DFT results

Calculations on the (10-10) surface of delta′-NbN (P63/mmc) (10.3 Å film) with GGA-PBE yield a mean distance to the nearest neighbour of 2.170 Å, a distance between the film's outermost nuclei of 9.077 Å and a shortest distance between two atoms of 2.133 Å. With GGA-PBEsol, we obtain for the (11-20) surface of WP (P-6m2) (6.4 Å film) a mean distance to the nearest neighbour of 2.407 Å, a distance between the film's outermost nuclei of 5.180 Å and a shortest distance between two atoms of 2.365 Å. Calculations on the TiTaRuCo (110) surface (P4mm) (8.6 Å slab) with GGA-PBEsol yield a mean distance to the nearest neighbour of 2.530 Å, a distance between the film's outermost nuclei of 6.594 Å and a shortest distance between two atoms of 2.383 Å. Calculations on the PtAs<sub>2</sub> (001) surface (C2/m) (11.0 Å slab) with GGA-PBEsol yield a mean distance to the nearest neighbour of 2.494 Å, a distance between the film's outermost nuclei of 9.605 Å and a shortest distance between two atoms of 2.450 Å. Calculations on the CoCu<sub>2</sub> (001) surface (I4/mmm) (5.5 Å slab) with GGA-PBEsol yield a mean distance to the nearest neighbour of 2.459 Å, a distance between the film's outermost nuclei of 3.561 Å and a shortest distance between two atoms of 2.459 Å. Calculations on the B2 RuTi (110) surface (17.2 Å slab) with r²SCAN yield a mean distance to the nearest neighbour of 2.615 Å, a distance between the film's outermost nuclei of 15.25 Å and a shortest distance between two atoms of 2.513 Å. With GGA-PBEsol, we obtain for the ZnSiCS (11-20) surface (R3m) (9.9 Å slab) a mean distance to the nearest neighbour of 1.976 Å, a distance between the film's outermost nuclei of 9.441 Å and a shortest distance between two atoms of 1.764 Å. With GGA-PBE, we obtain for the (100) surface of Hf4CN (Cmmm) (15.2 Å film) a mean distance to the nearest neighbour of 2.239 Å, a distance between the film's outermost nuclei of 14.13 Å and a shortest distance between two atoms of 2.182 Å. With GGA-PBEsol, we obtain for the wurtzite ZnTe (10-10) surface (7.4 Å slab) a mean distance to the nearest neighbour of 2.557 Å, a distance between the film's outermost nuclei of 5.419 Å and a shortest distance between two atoms of 2.516 Å. With GGA-PBEsol, we obtain for the body-centered cubic K (001) surface (7.8 Å slab) (remark: doubtful) a mean distance to the nearest neighbour of 4.530 Å and a shortest distance between two atoms of 4.530 Å. Calculations on the polar orthorhombic HfO<sub>2</sub> (100) surface (Pca2<sub>1</sub>) (10.4 Å slab) with GGA-PBEsol yield a mean distance to the nearest neighbour of 2.002 Å, a distance between the film's outermost nuclei of 10.13 Å and a shortest distance between two atoms of 1.961 Å. With GGA-PBE, we obtain for a (110) film of WGeSi (about 14 Å thick, with Ti for the outermost Ge) a mean distance to the nearest neighbour of 2.598 Å, a height between the outermost atoms of 12.06 Å and a distance from a replaced site to the nearest atom of the rest of the film of 2.634 Å.